First-principles data

| Compound | Symmetry | Theory | K0 [GPa] |
|---|---|---|---|
| SrNiZnGe2 | F222 | DFT (r2SCAN) | 79 |